With DFT (r2SCAN), we obtain for K4Pt2S2TeSe in Cm (remark: doubtful) a mean electron effective mass of 0.55 m_e.
With TASK, we obtain for O6Pb2ScTa in Amm2, orthorhombic (remark: doubtful) a mean electron effective mass of 2.39 m_e.
Calculations on Zn3Al2O6 in R3m with DFT (PBEsol) yield a mean electron effective mass of 0.28 m_e.
Calculations on AlMgPSe in R3m, rhombohedral with hybrid DFT (HSE06) yield a mean electron effective mass of 0.37 m_e.
With SCAN+rVV10, we obtain for AsPSeTe2 in C2/m, monoclinic a mean electron effective mass of 0.11 m_e.
Calculations on Ga4Se5S in Cm with HLE17 yield a mean electron effective mass of 0.34 m_e.
Calculations on In4SSe2Te in Pm, monoclinic with r2SCAN+D3(BJ) yield a mean electron effective mass of 0.15 m_e.
Calculations on Ag2CaGeCl6 in R3 with DFT (r2SCAN) yield a mean electron effective mass of 1.53 m_e.
Calculations on Al5As3Se3 in Pmm2, orthorhombic with MS1 (remark: doubtful) yield a mean electron effective mass of 0.36 m_e.
Calculations on B2CaS4 in Cccm, orthorhombic with DFT (r2SCAN) yield a mean electron effective mass of 0.59 m_e.
Calculations on LiPRhSc in F-43m, cubic with MS2 yield a mean electron effective mass of 0.39 m_e.
With vdW-DF3-opt1, we obtain for BaBi2O2Se3Sr in Cm, monoclinic (remark: doubtful) a mean electron effective mass of 0.31 m_e.
Calculations on BaCdO4Sn in Pmc2_1, orthorhombic with DFT (PBEsol) yield a mean electron effective mass of 0.29 m_e.
Calculations on Mg3O2Se in Cmc2_1, orthorhombic with mBJ yield a mean electron effective mass of 0.33 m_e.
Calculations on GeSi6Sn3 in R3m, rhombohedral with MS0 yield a mean electron effective mass of 0.28 m_e.
Calculations on Cu2HgSe4Si in I-42m, tetragonal with HISS+SOC yield a mean electron effective mass of 0.14 m_e.
With DFT (r2SCAN), we obtain for CaN12Sr in F222, orthorhombic a mean electron effective mass of 0.82 m_e.
Calculations on CdHg2MgS4 in I-42m, tetragonal with HISS yield a mean electron effective mass of 0.18 m_e.
With DFT (r2SCAN), we obtain for As4Ba4CdZn in Cm, monoclinic (remark: doubtful: this method may have relaxed the cell to another structure than the given one) a mean electron effective mass of 0.17 m_e.
With r2SCAN+D3(BJ), we obtain for Cs6Au4BrCl in I4/mmm (remark: doubtful) a mean electron effective mass of 0.49 m_e.
Calculations on Au2HgSiS2Se2 in Fmm2 with hybrid DFT (HSE06) yield a mean electron effective mass of 0.09 m_e.
With DFT (PBEsol), we obtain for AuBa2LiO4 in P4/mmm, tetragonal a mean electron effective mass of 0.36 m_e.
Calculations on Br6GaRb in P1, triclinic with DFT (r2SCAN) (remark: doubtful) yield a mean electron effective mass of 2.27 m_e.
With r2SCAN+D3(BJ), we obtain for AgNb3O8 in C2/c, monoclinic a mean electron effective mass of 1.62 m_e.
With M11-L, we obtain for Ag2S2Sr in I4_1/amd, tetragonal a mean electron effective mass of 0.43 m_e.
With r2SCAN+SOC, we obtain for Cd2GeSiAs2P2 in C2 a mean electron effective mass of 0.10 m_e.
Calculations on BeCd2SSe2 in P3m1, trigonal with mTASK yield a mean electron effective mass of 0.22 m_e.
With DFT (r2SCAN), we obtain for CaH2CdO2Cl2 in P3m1 a mean electron effective mass of 0.47 m_e.
Calculations on GaKSe2 in I4/mcm, tetragonal with DFT (r2SCAN) yield a mean electron effective mass of 0.42 m_e.
Calculations on Cs3HIRbTe in I4mm, tetragonal with PBEsol+D3(BJ) yield a mean electron effective mass of 0.34 m_e.
Calculations on AgCs3O in P6_3/mmc, hexagonal with EV93 yield a mean electron effective mass of 0.72 m_e.
With mBEEF, we obtain for IrLiSnZr in F-43m, cubic a mean electron effective mass of 0.98 m_e.